First-principles data

With r2SCAN, we obtain for the 18 In atoms in amorphous In-Zn-O with In:Zn = 1:3 (defect-free, melt-quenched sample 2) (remark: not checked against measurements; a learned potential made the glass) a one-sigma scatter of initial-state 1s BE shifts among In atoms of 0.22 eV, a most negative In 1s core-level binding-energy shift from the average (initial-state approximation) of -0.43 eV and a most positive initial-state In 1s chemical shift from the average binding energy of these indium atoms of 0.37 eV.